Simulation summary

Task: estimate the PET-MAD-S 1.6 (machine-learned potential) result for the (11-20) surface of SrMgPd2 [R-3m] (6.8 Å film).
Answer: surface energy γ 0.99 J m-2

Q: What does DFT (PBEsol) give for orthorhombic Cs4CdFeF8 [Cmmm, no. 65]?
A: The G_Hill is 13.47 GPa, the Hill-averaged Young's modulus is 35.67 GPa, the maximum phonon frequency at Γ (simulation cell) is 422.7 1/cm, the highest spin moment of any atom is 3.426 μB, the ΔH_mix relative to Cs2CdF4 (I4/mmm) and Cs2FeF4 (I4/mmm) is -3.740 meV per atom and the ν (Hill average) is 0.324.

Task: estimate the r2SCAN meta-GGA result for As incorporated on the Si sublattice in monoclinic Y4SiPTe2 [P2/m, no. 10] (1/4 substitution).
Answer: near-Fermi-level density of states (DOS, window half-width ≈ 0.4 eV) 0.300 states/eV per atom

Q: What does SevenNet-l3i5 (machine-learned potential) give for tetragonal Mg4VO5 [I4/m, no. 87] (remark: not the ground state; without LO-TO splitting)?
A: The highest-frequency Γ mode without LO–TO splitting is 494 1/cm.

Q: What does HISS give for As incorporated on the Si sublattice in tetragonal NbSiSe [P4/nmm, no. 129] (1/8 substitution)?
A: The near-Fermi-level density of states (DOS, window half-width ≈ 0.4 eV) is 0.311 states/eV per atom.

Q: What does r2SCAN meta-GGA give for rhombohedral YSc2Pd4Zn(11-20) surface [R-3m, no. 166] (film thickness 11.4 Å)?
A: The ⟨d_NN⟩ is 2.687 Å, the film thickness measured between the outermost atomic centers is 9.677 Å and the closest atom–atom distance is 2.512 Å.

Task: estimate the r2SCAN meta-GGA result for a (001) thin film of Y5InTe4 (thickness t ≈ 9 Å (ordered-cell indices), Al substitution at the outermost In sites).
Answer: workfunction 3.11 eV

Task: estimate the rVV10 result for a neutral Sb-on-S antisite (6-fold site) in InSbSTe2 [P1] (30-atom cell, from the pure elements).
Answer: energy of formation 1.37 eV

Task: estimate the BLYP result for hexagonal NiSn3(10-10) surface [P6_3/m, no. 176] (film thickness 12.2 Å).
Answer: workfunction 3.88 eV

Task: estimate the EV93 result for the (100) surface of HfNb4N5 [I4/m] (7.0 Å film).
Answer: workfunction 2.62 eV

Task: estimate the DFT (PBEsol) result for tetragonal DyTi2In4 [I4/mmm, no. 139].
Answer: magnetization M 0.66 μB/atom

Task: estimate the BEEF-vdW result for a two-dimensional structure of UO2F2.
Answer: ionisation energy 9.30 eV

Q: What does HSE06 hybrid DFT give for monoclinic Ca5As4P4 [C2/m, no. 12]?
A: The calculated largest gap near E_F is 1.675 eV and the calculated gap between the highest occupied and lowest unoccupied levels is 1.675 eV.

Task: estimate the DFT (PBEsol) result for tetragonal K2MnI5(100) surface [I4mm, no. 107] (film thickness 4.2 Å).
Answer: highest spin moment of any atom 3.751 μB

Q: What does r2SCAN meta-GGA give for Ba incorporated on the Ca sublattice in antiperovskite Ca3SnO [Pm-3m, no. 221] (1/21 substitution)?
A: The a-axis lattice constant is 4.855 Å, the average bond length at the dopant site (2 nearest neighbors) is 2.625 Å and the per-atom volume change ΔV/V_0 is 2.342 %.

Q: What does r2SCAN+D3(BJ) give for Rb incorporated on the Sr sublattice in cubic ordered Sr0.25Ca0.75O [Pm-3m, no. 221] (1/8 substitution)?
A: The cell spin magnetic moment is 1 μB and the highest spin moment of any atom is 0.160 μB.

Q: What does optB88-vdW give for the (010) surface of Y2RhSn [P21/m] (5.8 Å film)?
A: The near-Fermi-level density of states (DOS, window half-width ≈ 0.2 eV) is 0.673 states/eV per atom.

Task: estimate the r2SCAN meta-GGA result for monoclinic BaSr2Zn3O6 [C2, no. 5].
Answer: CBM effective mass 0.38 mₑ

Q: What does HSE06 hybrid DFT give for N incorporated on the S sublattice (next to 2 Hg and 4 Mg) in orthorhombic ordered Mg0.75Hg0.25S [Cmmm, no. 65] (1/16 substitution) (remark: doubtful: it includes the strain energy of another functional's geometry)?
A: The energy of substitution is 3.82 eV.

Task: estimate the r2SCAN meta-GGA result for tetragonal Mg4ScZn5(110) surface [P4/mmm, no. 123] (film thickness 4.6 Å).
Answer: ⟨d_NN⟩ 2.767 Å and closest atom–atom distance 2.726 Å

Task: estimate the HSE06 hybrid DFT result for orthorhombic HfMoGe(100) surface [Pnma, no. 62] (film thickness 7.0 Å).
Answer: workfunction 2.98 eV

Q: What does SevenNet-l3i5 (machine-learned potential) give for P incorporated on the Ge sublattice in rhombohedral Sr3GeN3 [R-3, no. 148] (1/6 substitution)?
A: The energy of substitution is -1.54 eV.

Q: What does r2SCAN+rVV10 give for tetragonal Ti2TaCo3(101) surface [P4/mmm, no. 123] (film thickness 11.0 Å)?
A: The surface energy γ is 2.31 J m-2.

Q: What does OFR2 give for In incorporated on the Mg sublattice in orthorhombic MgAg2TeSe4 [Imma, no. 74] (1/4 substitution) (remark: doubtful: it includes the strain energy of another functional's geometry)?
A: The energy of substitution is 0.95 eV.